Q: What does DFT-PBEsol give for La2Ni2Al in Immm (remark: without LO-TO splitting)?
A: The highest phonon wavenumber at q = 0 (without LO–TO splitting) is 276 cm⁻¹.

Task: estimate the DFT (LDA) result for BaMgAlSn2 in I-4m2 (shear strain of +2.25% between the [001] and [100] directions) (remark: without LO-TO splitting).
Answer: highest phonon wavenumber at q = 0 (without LO–TO splitting) 249 cm⁻¹